Simulation summary

Formula & Case & Theory & Remark & Result \\
\hline
gaseous Y(OAc)3 & name: tris(acetato)yttrium & B2GP-PLYP-D3(BJ)//ωB97X-D3(BJ) & not checked against measurements & adiabatic IE 9.85 eV \\
gaseous SbCl2(NEtMe) & name: dichloro(ethylmethylamido)antimony & CCSD(T)//ωB97X-D3(BJ) & not checked against measurements; the ion is at best metastable & adiabatic IE 8.13 eV \\
gaseous AlMe(hmds) & name: (bis(trimethylsilyl)amido)(methyl)aluminium & ωB97M-V//ωB97X-D3(BJ) & not checked against measurements & IE_ad (rearranged cation structure) 5.21 eV \\
gaseous MnCp(CO)2(N2) & name: dicarbonyl(cyclopentadienyl)(dinitrogen)manganese & B2GP-PLYP-D3(BJ)//ωB97X-D3(BJ) & not checked against measurements; the double hybrid and the other functionals disagree & adiabatic IE 8.15 eV \\
gaseous Cu(dmae)2 & name: bis(2-dimethylaminoethoxo)copper & ωB97M-V//ωB97X-D3(BJ) & not checked against measurements & adiabatic IE 6.78 eV; AEA with rearrangement upon electron attachment 0.92 eV \\
gaseous Ti(OMe)3(SMe2) & name: (dimethyl sulfide)trimethoxotitanium & ωB97M-V//ωB97X-D3(BJ) & not checked against measurements & adiabatic IE 5.11 eV \\
gaseous Cr(CO)5(SMe2) & name: pentacarbonyl(dimethyl sulfide)chromium & ωB97M-V//ωB97X-D3(BJ) & not checked against measurements; far from the other functionals; the double hybrid and the other functionals disagree & adiabatic IE 6.86 eV \\
gaseous Se(NHMe)(NEtMe) & name: (ethylmethylamido)(methylamido)selenium & PBE0-D3(BJ)//ωB97X-D3(BJ) & not checked against measurements; the ion is at best metastable & adiabatic IE 7.05 eV; adiabatic electron affinity (AEA) with the anion as a loose complex of fragments -0.12 eV; E(neutral) − E(anion) at the optimised anion geometry (weakly bound fragments) 2.06 eV \\
gaseous BMe2(NEt2) & name: (diethylamino)dimethylborane & CCSD(T)//ωB97X-D3(BJ) & not checked against measurements & adiabatic IE 8.35 eV \\
gaseous AlMe2(NEt2) & name: (diethylamido)dimethylaluminium & CCSD(T)//ωB97X-D3(BJ) & not checked against measurements & adiabatic IE 7.59 eV \\
gaseous Cr(CO)4(PF3) & name: tetracarbonyl(trifluorophosphine)chromium & r²SCAN-D4//ωB97X-D3(BJ) & not checked against measurements; a ground state's spin is unsure & adiabatic IE 8.31 eV \\
gaseous Al(Me-amd)2 & name: bis(N,N'-dimethylacetamidinato)aluminium & ωB97M-V//ωB97X-D3(BJ) & not checked against measurements & adiabatic IE 3.43 eV \\
gaseous SeH(NEt2) & name: (diethylamido)hydridoselenium & B2GP-PLYP-D3(BJ)//ωB97X-D3(BJ) & not checked against measurements; the ion is at best metastable & adiabatic IE 7.43 eV \\